First-principles data

According to DFT (PBEsol), a (0001)-oriented InTiZrC surface (space group P6_3mc, No. 186) has a surface formation energy of 1.72 J/m2.

According to r2SCAN+rVV10, the (111) surface of (SF3)(BF4) (space group P23) has a surface formation energy of 0.10 J/m2.

According to DFT (r2SCAN), a (100)-oriented spinel Co2ZnS4 surface (NM calculation) (remark: may be polar) has a surface formation energy of 1.08 J/m2.

According to DFT (r2SCAN), a (331)-oriented antifluorite dimagnesium germanide surface has a surface formation energy of 0.83 J/m2.

At the DFT (r2SCAN) level, a (112)-oriented Tl5HgZrLu surface (space group P4/mmm, No. 123) shows a surface formation energy of 0.52 J/m2.

According to DFT (r2SCAN), a (310)-oriented Sn2Ga2O7 surface (space group I4/m, No. 87) has a surface formation energy of 1.19 J/m2.

At the DFT (r2SCAN) level, a (012)-oriented AlCu6Si surface (space group Pmm2, No. 25) shows a surface formation energy of 1.37 J/m2.

According to DFT (r2SCAN), a (12-32)-oriented Y6SbS6 surface (space group R-3, No. 148) has a surface formation energy of 0.57 J/m2.

According to r2SCAN+rVV10, a (10-17)-oriented Ta3In2CoBa6O18 surface (space group R-3m, No. 166) (NM calculation) (remark: may be polar) has a surface formation energy of 1.42 J/m2.

According to DFT (r2SCAN), the (201) surface of Cr3Al2Ge4 (space group C2) has a surface formation energy of 1.03 J/m2.

At the DFT (r2SCAN) level, a (411)-oriented zinc diarsenide surface (space group I4_122, No. 98) shows a surface formation energy of 0.53 J/m2.

At the r2SCAN+rVV10 level, a (310)-oriented gallium(II) telluride surface (space group I4/mcm, No. 140) shows a surface formation energy of 0.34 J/m2.

At the DFT (r2SCAN) level, a (010)-oriented Zr5N4 surface (space group Cmmm, No. 65) shows a surface formation energy of 1.54 J/m2.

According to DFT (r2SCAN), a (010)-oriented Mg2LiGeP3 surface (space group Cc, No. 9) has a surface formation energy of 0.62 J/m2.

According to DFT (r2SCAN), a (0001)-oriented Si3Te2O12 surface (space group R-3, No. 148) has a surface formation energy of 1.17 J/m2.

According to r2SCAN+rVV10, a (0001)-oriented nitrogen(III) fluoride surface (space group R3c, No. 161) has a surface formation energy of 0.08 J/m2.